NbAs (niobium arsenide) [I4<sub>1</sub>md, tetragonal], (100) slab, 5.2 Å film
functional: PET-MAD-S 1.6 (machine-learned potential)
γ<sub>surf</sub>: 2.44 J m⁻²

MnP-type NiGe(100) surface, 8.0 Å film
functional: DFT-PBE
remark: doubtful: it includes the strain energy of another functional's geometry
γ<sub>surf</sub>: 1.65 J m⁻²

Ag(110) surface, 4.2 Å film
functional: revPBE
remark: doubtful: it includes the strain energy of another functional's geometry
γ<sub>surf</sub>: 0.70 J m⁻²
expt.: Ag (Fm-3m): mean surface energy 1.12 J/m² (polycrystal)

intermetallic Na<sub>2</sub>Au(101) surface [I4/mcm, tetragonal], 4.3 Å film
functional: PET-OMAD-S (machine-learned potential)
γ<sub>surf</sub>: 0.40 J m⁻²

Cu2TlSe2 [I4/mmm], (100) surface, 5.7 Å film
functional: DFT-PBEsol
γ<sub>surf</sub>: 0.44 J m⁻²

KAuS [Cmcm], (100) surface, 9.4 Å film
functional: DFT-PBEsol
γ<sub>surf</sub>: 0.21 J m⁻²

CoNiSi (cobalt nickel silicide) [Pnma, orthorhombic], (010) slab, 7.3 Å film
functional: DFT-PBEsol
γ<sub>surf</sub>: 2.63 J m⁻²

hexagonal close-packed Rh(10-11) surface, 4.2 Å film
functional: MEAM (force field)
γ<sub>surf</sub>: 2.75 J m⁻²

HfTa<sub>2</sub>C<sub>3</sub> (hafnium tantalum carbide) [Immm, orthorhombic], (001) slab, 19.2 Å film
functional: r2SCAN+rVV10
remark: doubtful: it includes the strain energy of another functional's geometry
γ<sub>surf</sub>: 4.15 J m⁻²

intermetallic CoFe(010) surface [Amm2, orthorhombic], 6.0 Å film
functional: DFT-PBE
γ<sub>surf</sub>: 2.29 J m⁻²

intermetallic BeCo(110) surface [Pm-3m, cubic], 3.6 Å film
functional: DFT-PBEsol
γ<sub>surf</sub>: 3.00 J m⁻²

Mg2PCl [P-6m2], (11-20) surface, 13.4 Å film
functional: DFT-PBE
remark: doubtful: it includes the strain energy of another functional's geometry
γ<sub>surf</sub>: 0.24 J m⁻²